DFT results

| Compound | System | Functional | Remark | Result |
|---|---|---|---|---|
| SiO2(101) (α-cristobalite, 4.9 single silanols/nm²) | reaction Sn-O-H* + LaCp3 → Sn-O-La(C5H5)2* + CpH (next cycle's ligand exchange; following O-H* + SnCl4 → O-SnCl3* + HCl and then O-SnCl3* + H2O → O-SnCl2(OH)* + HCl and then O-SnCl2(OH)* + H2O → O-SnCl(OH)2* + HCl and then O-SnCl(OH)2* + H2O → O-Sn(OH)3* + HCl; the grafted Sn is bonded to one O and one OH of the surface), 1.63 nm² supercell | HSE06-D3(BJ)//r²SCAN+rVV10 | not checked against measurements; the starting surface has a lower form | adsorption energy prior to reaction (negative values indicate binding) -1.58 eV; overall reaction energy ΔE (isolated reactants → isolated products) -0.25 eV; E_rxn at the preferred site among those considered (non-interacting reactants to non-interacting products) -0.92 eV; ΔE (separated reactants → adsorbed products, before desorption) -1.24 eV; ΔE_des (gaseous product) 0.98 eV |
| clean (001) surface of silicon with 2×1 periodicity | reaction PH2C(CH3)3(g) → PHC(CH3)3* + H* (dissociative adsorption) at facing atoms of two dimer rows (bare Si and bare Si), 2.36 nm² surface cell | rev-vdW-DF2//r²SCAN+rVV10 | not checked against measurements | adsorption energy prior to reaction, negative for binding -1.62 eV |
| H-Ge(111) surface with each top Ge atom singly terminated | etch step (*Ge)3Ge(NH2) + H2O(g) → (*Ge)2Ge(NH2)(OH) + *GeH (H2O breaking the Ge-Ge back bond), 1.25 nm² surface cell | r²SCAN+rVV10 | not checked against measurements | pre-reaction adsorption energy (negative = favorable) -0.34 eV; reaction energy ΔEr (product relative to isolated reactants) 0.74 eV |